DFT results

Calculations on the etch step (*O)SiF3 + MeOH(g) → *OH + SiF3(OCH3)(g) (MeOH breaking the last Si-O back bond; once the site has reacted with 2 HF) on a-SiO2 surface with OH coverage of 4.1 nm⁻² (initial coordination shell of the reacting Si: 3 F at 1.56, 1.57 and 1.57 Å plus 1 O at 1.60 Å, scissile bond 1.60 Å, supercell area 1.45 nm²) with HSE06-D3(BJ)//r²SCAN+rVV10 with a CCSD(T) cluster correction (remark: r2SCAN+rVV10 missed its lab check on barriers; one patch of a glass that a learned potential made; one site of one small amorphous model; the surface is metastable, as it has a lower form) yield an E(TS) − E(adsorbed reactants) of 1.35 eV, a TS energy relative to isolated reactants of 0.69 eV and a reverse activation barrier with respect to the adsorbed final state of 1.01 eV. With ωB97M-V//r²SCAN+rVV10, we obtain for the reaction BCl3 → BCl2* + Cl* (opening one of the surface's Si-Si bonds) on Si(100) (2×1) reconstructed surface with every dimer atom capped by one H (1.18 nm² supercell) (remark: r2SCAN+rVV10 missed its lab check on barriers) an ETS − EIS, with the adsorbed state as initial state (IS) of 2.01 eV and an ETS relative to the separated reactants of 1.69 eV.